{"formula": "Na2Sr6BiSbO12", "sg": "R-3", "xc": "mBJ", "remark": "doubtful", "harmonic mean of the directional hole effective masses [m0]": 5.774}
{"formula": "Cu8O2SeS", "sg": "F-43m", "xc": "r2SCAN+D4", "harmonic mean of the directional hole effective masses [m0]": 0.461, "Γ-point frequency of the computational cell's topmost phonon branch [1/cm]": 644.0}